Calculations on SiN(CH3)2 adsorbed on Ni-terminated δ-Ni2Si(100) (axes b < a < c) with r2SCAN+rVV10//rev-vdW-DF2 (remark: the same calculation in rev-vdW-DF2 missed its lab check) yield a ΔE$_{f}$ [CH$_{4}$(g)/NH$_{3}$(g)/SiH$_{4}$(g)/H$_{2}$(g) reference] of 0.32 eV.
With B3LYP-D4/C-PCM, we obtain for the first intermediate in the aqueous cleavage of the Si-Si bond of Si(SiH3)(PH2)(OH)-SiH3 (a cluster model of silicon with phosphorus) by F⁻ (3 further explicit waters, etchant at 1 mol/L, associative path; at this point: adduct) a Si(central)–Si(leaving) bond length of 2.350 angstrom, a d(Si–F) of the new bond of 1.847 angstrom and a bond angle between the newly attached and departing groups of 92 deg.
With HSE, we obtain for a near-interface N dangling bond in Al$_{2}$O$_{3}$/Al$_{0.25}$Ga$_{0.75}$N(0001) with two N-Ga back bonds and one N-Al back bond (N-face Al$_{0.25}$Ga$_{0.75}$N(000$\bar{1}$)/Al$_{2}$O$_{3}$, interface no. 2, 1.3 Å on the Al$_{0.25}$Ga$_{0.75}$N side) (remark: one site in one model) a M$_{tot}$ (spin) for charge state 0 of 1 Bohr magnetons, a distance from the N atom to its nearest bonded neighbor, Al, in the 0 charge state of 1.893 angstrom, an intrinsic atomic orbital charge, N atom, q = 0 of -0.63 e and a peak single-atom spin from Hirshfeld population analysis, on N, in the 0 charge state of 0.75 Bohr magnetons.
Calculations on Ce-substituted polar orthorhombic HfO$_{2}$ (12.5% of cation sites) with plane-by-plane dopant filling of adjacent cation planes normal to the Pca2_1 c axis (zero stress, Hf$_{28}$Ce$_{4}$O$_{64}$ supercell, single domain, axis 1 ∥ long axis, axis 3 ∥ P (fluorite reference)) with HSE (remark: not checked against measurements) yield an e33 piezoelectric coefficient of -1.36 C/m2, an e31 piezoelectric coefficient of -1.80 C/m2, an e32 piezoelectric coefficient of -1.51 C/m2, an e15 piezoelectric coefficient of -0.25 C/m2 and an e24 piezoelectric coefficient of 0.51 C/m2.
Calculations on RuP (space group Pnma) with rev-vdW-DF2 (remark: not checked against measurements; has imaginary modes) yield a ΔG$_{f}$ at T = 200 °C (harmonic, reference states: solid Ru, black P) of -0.561 eV/atom, a ΔG$_{f}$ at T = 300 °C (harmonic, reference states: solid Ru, black P) of -0.563 eV/atom and a ΔG$_{f}$ at T = 400 °C (harmonic, reference states: solid Ru, black P) of -0.565 eV/atom.
Calculations on the reaction Mg(OCH3)* + F* → Mg vacancy + MgF(OCH3)(g) at a top Mg atom (originally bonded to 5 F) on MgF$_{2}$ (110) (surface area of 1.58 nm² per cell) with ωB97M-V//r2SCAN+rVV10 (remark: not checked against measurements) yield an etch product desorption energy of 6.00 eV.
With CCSD(T)//ωB97X-D3(BJ), we obtain for the gas-phase dissociative ionization e⁻ + TiF2(NMe2) → TiF(NMe2)⁺ + F + 2 e⁻ (remark: not checked against measurements) a minimum energy thermochemically required for the reaction at 0 K of 13.23 eV.
Calculations on an O atom (neighbours Ga at 1.81 Å (which has 4 O), Zn at 1.97 Å (4 O), Zn at 2.00 Å (4 O); 2.54 Å from the defect) at interstitial H (charge -1; as H on metal; nearest metals Ga at 1.5 Å, Zn at 2.2 Å, Zn at 2.3 Å, Zn at 2.9 Å and Zn at 3.4 Å) in amorphous Ga-Zn oxide (Ga:Zn = 1:2) with r²SCAN (remark: such values missed their lab check; a learned potential made the glass; usually not the lowest form at this charge) yield a C_Q(¹⁷O) of -4.13 MHz and an asymmetry η$_{Q}$ of the quadrupole coupling tensor of 0.78.